Al₃Cd₅ [#38] (biaxially strained by -1.5% in the (001) plane) was studied in PET-OMat-S (machine-learned potential) (remark: doubtful), where its strain energy E_s equals 2.784 meV per atom and its ⟨σ_∥⟩ (tension positive) equals -1.357 GPa.
Within PET-OMat-S (machine-learned potential), B20 CoSi [P213] (-3% uniaxial strain along [001], other dimensions held) is found to have a strain energy E_s of 12.26 meV per atom and a uniaxial tensile stress (negative in compression) of -12.66 GPa.
A sheet of MoS₃SeW (uniaxially strained in-plane by -0.8%, normal to a shortest lattice vector) was studied in PET-OMAD-S (machine-learned potential), where its strain energy E_s equals 0.704 meV per atom and its uniaxial membrane stress (negative in compression) equals -0.973 N/m.
Within PET-OMat-S (machine-learned potential), Mn₂Ti [#194] (biaxially strained by +2% in the (0001) plane) is found to have a strain energy E_s of 8.492 meV per atom and a ⟨σ_∥⟩ (tension positive) of 5.204 GPa.
AsIn₂P [#25] (+4.5% (001) biaxial strain, out-of-plane dimension fixed) was studied in PBEsol, where its strain energy E_s equals 39.73 meV per atom and its ⟨σ_∥⟩ (tension positive) equals 4.846 GPa.
Within PET-MAD-S 1.6 (machine-learned potential), Sc2GeHfO7 [Cm] (+2% biaxial strain in the (001) plane) is found to have a strain energy E_s of 7.710 meV per atom and a ⟨σ_∥⟩ (tension positive) of 4.454 GPa.
Within GFN1-xTB (tight binding), Ga2O3 [R-3] (+2.4% uniaxial strain along [0001], other dimensions held) is found to have a strain energy E_s of 3.201 meV per atom and a uniaxial tensile stress (negative in compression) of 3.893 GPa.
Within MACE-MPA-0+D3(BJ) (machine-learned potential), Sb2O3 [Fd-3m] (+1% biaxial strain in the (001) plane, other dimensions held) is found to have a strain energy E_s of 0.528 meV per atom and a ⟨σ_∥⟩ (tension positive) of 0.464 GPa.
wurtzite InN [P63mc] (+3% uniaxial strain along [0001]) was studied in PBEsol+D3(BJ), where its strain energy E_s equals 7.378 meV per atom and its uniaxial tensile stress (negative in compression) equals 5.590 GPa.
Within MACE-MPA-0 (machine-learned potential), HfNbO₈Zr₂ [#115] (+3% [100] uniaxial strain, lateral dimensions fixed) is found to have a strain energy E_s of 10.13 meV per atom and a uniaxial tensile stress (negative in compression) of 9.118 GPa.
Within PBEsol, AsGaInSb [#25] (biaxially strained by -2.4% in the (100) plane) is found to have a strain energy E_s of 11.13 meV per atom and a ⟨σ_∥⟩ (tension positive) of -2.540 GPa.
GaPbPt₆ [#123] (biaxially strained by +0.5% in the (100) plane) was studied in PET-OMat-S (machine-learned potential), where its strain energy E_s equals 0.325 meV per atom and its ⟨σ_∥⟩ (tension positive) equals 0.623 GPa.
Within PBE+D3(BJ), In₄SSe₃ [#156] (biaxially strained by -2% in the (0001) plane) is found to have a strain energy E_s of 6.645 meV per atom and a ⟨σ_∥⟩ (tension positive) of -1.736 GPa.
Within rigid-ion Morse (force field), SnGe2SiO8 [C2/m] (-0.5% biaxial strain in the (001) plane) is found to have a strain energy E_s of 0.750 meV per atom and a ⟨σ_∥⟩ (tension positive) of -2.482 GPa.
CoFeMnNi [#25] (biaxially strained by +1.6% in the (001) plane) was studied in PBEsol (remark: doubtful), where its strain energy E_s equals 8.994 meV per atom.
Within PBE, GaAlP2 [P-4m2] (+1.5% biaxial strain in the (001) plane, other dimensions held) is found to have a strain energy E_s of 5.029 meV per atom and a ⟨σ_∥⟩ (tension positive) of 2.576 GPa.
SiO₂ (silicon dioxide) [#182] (+1.5% (11-20) biaxial strain, out-of-plane dimension fixed) was studied in Tersoff (force field), where its strain energy E_s equals 4.621 meV per atom and its ⟨σ_∥⟩ (tension positive) equals 2.961 GPa.
Within PBEsol, MoO₉W₂ [#65] (biaxially strained by -2.25% in the (001) plane) is found to have a strain energy E_s of 23.63 meV per atom and a ⟨σ_∥⟩ (tension positive) of -11.26 GPa.
Within PET-MAD-S 1.6+D3(BJ) (machine-learned potential), a sheet of In3Al2GaSe6 (+0.75% biaxial strain in its plane) is found to have a strain energy E_s of 0.964 meV per atom and a mean normal membrane stress (tension positive) of 0.622 N/m.
Within PET-OMat-S (machine-learned potential), zinc-blende AlAs [F-43m] (+2.25% shear strain between [110] and [001]) is found to have a strain energy E_s of 1.978 meV per atom and a tangential stress of 1.180 GPa.
Within SevenNet-0 (machine-learned potential), Co₂Si₂Zr [#139] (-2.25% [110] uniaxial strain, lateral dimensions fixed) is found to have a strain energy E_s of 5.733 meV per atom and a uniaxial tensile stress (negative in compression) of -6.296 GPa.
BaHf₂O₆Sr [#123] (+2% (100) biaxial strain, out-of-plane dimension fixed) was studied in SevenNet-0 (machine-learned potential), where its strain energy E_s equals 13.44 meV per atom and its ⟨σ_∥⟩ (tension positive) equals 6.850 GPa.
Within GFN1-xTB (tight binding), C₁₄GeSn [#115] (biaxially strained by +0.5% in the (001) plane) is found to have a strain energy E_s of 0.738 meV per atom and a ⟨σ_∥⟩ (tension positive) of 3.240 GPa.
Na₂Sb₂Se₃Te [#6] (biaxially strained by -3% in the (001) plane) was studied in PBEsol, where its strain energy E_s equals 12.60 meV per atom and its ⟨σ_∥⟩ (tension positive) equals -2.504 GPa.